Simulation summary

We ran r²SCAN on monoclinic CoGe4Pd3 (#6) and found that its net magnetic moment μ is 0.00 Bohr magnetons per atom.

We ran r2SCAN+U on monoclinic FeInO4Zn (#14) and found that its net magnetic moment μ is 0.00 Bohr magnetons per atom.

When monoclinic Fe3Li2O5 (#12) is calculated with r2SCAN+U, the net magnetic moment μ is 0.00 Bohr magnetons per atom.

We ran r²SCAN on Zn3GaN3 (Pca21) and found that its net magnetic moment μ is 0.00 Bohr magnetons per atom.

We ran r²SCAN on tetragonal Be6Ti (#139) and found that its net magnetic moment μ is 0.10 Bohr magnetons per atom.

We ran r²SCAN on hexagonal AlNO4 (#169) and found that its net magnetic moment μ is 0.00 Bohr magnetons per atom.

We ran r2SCAN+rVV10 on NbCuSiSb (Cmcm) and found that its net magnetic moment μ is 0.00 Bohr magnetons per atom.

When LiNbO3-type lithium osmate is calculated with r²SCAN, the net magnetic moment μ is 0.00 Bohr magnetons per atom.

We ran r2SCAN+rVV10 on triclinic Cu2P2Pt (#1) and found that its net magnetic moment μ is 0.00 Bohr magnetons per atom.

When monoclinic AgIr2O6Sc (#12) is calculated with r²SCAN (remark: the magnetic order is undecided), the net magnetic moment μ is 0.01 Bohr magnetons per atom.

We ran r²SCAN on Ti2VCoZnSi (Pmmn) (remark: the magnetic order is undecided) and found that its net magnetic moment μ is 0.00 Bohr magnetons per atom.

When Zr2CuSi (C2/m) is calculated with r²SCAN, the net magnetic moment μ is 0.00 Bohr magnetons per atom.

When hexagonal CuGaTi6 (#187) is calculated with r²SCAN, the net magnetic moment μ is 0.00 Bohr magnetons per atom.

We ran r2SCAN+rVV10 on cubic BiSn (#225) and found that its net magnetic moment μ is 0.00 Bohr magnetons per atom.

When rhombohedral As3SbTh3 (#161) is calculated with r2SCAN+rVV10, the net magnetic moment μ is 0.00 Bohr magnetons per atom.

We ran r²SCAN on orthorhombic BBeW (#63) and found that its net magnetic moment μ is 0.00 Bohr magnetons per atom.

When orthorhombic manganic oxide (#61) is calculated with HSE, the net magnetic moment μ is 0.00 Bohr magnetons per atom.

When tetragonal CoCsO2 (#122) is calculated with HSE, the net magnetic moment μ is 0.00 Bohr magnetons per atom.

When orthorhombic FePd2Se2 (#72) is calculated with r²SCAN, the net magnetic moment μ is 0.00 Bohr magnetons per atom.

When Mo2SbO6 (P42/mnm) is calculated with r2SCAN+U, the net magnetic moment μ is 0.00 Bohr magnetons per atom.

We ran r²SCAN on orthorhombic CrN3Th2 (#71) and found that its net magnetic moment μ is 0.00 Bohr magnetons per atom.

We ran r²SCAN on Sc3Fe2RuGa9 (P4/mmm) and found that its net magnetic moment μ is 0.00 Bohr magnetons per atom.

When PdZrF8 (P21) is calculated with r2SCAN+rVV10, the net magnetic moment μ is 0.00 Bohr magnetons per atom.

When tetragonal potassium monoferrite (#122) is calculated with r2SCAN+U, the net magnetic moment μ is 0.00 Bohr magnetons per atom.